Computed values

Task: estimate the r2SCAN+rVV10 result for monoclinic (P21/c) Hf0.5Zr0.5O2 with Ca on 3.12% of the cation sites and compensating vacancies on 1.56% of the O sites (clamped to the polar phase's (001) plane at 0% biaxial strain, in its own lowest orientation, one quasi-random Zr16Hf15CaO63 cell).
Answer: effective coordination number of Ca 5.9, mean bond length of Ca 2.271 Å, effective coordination number of Hf 6.7, mean bond length of Hf 2.123 Å, effective coordination number of Zr 6.6 and mean bond length of Zr 2.137 Å

Q: What does r2SCAN+rVV10 give for the polar Pca2₁ phase of HfO2 with 3.12 cat.% Ca and compensating vacancies on 1.56% of O sites (clamped to the polar phase's (111) plane at +3% biaxial strain, in its own lowest orientation, one quasi-random Hf31CaO63 cell)?
A: The effective coordination number of Ca is 5.9, the mean bond length of Ca is 2.321 Å, the effective coordination number of Hf is 6.5, the mean bond length of Hf is 2.137 Å, the effective coordination number of O is 3.3 and the mean bond length of O is 2.141 Å.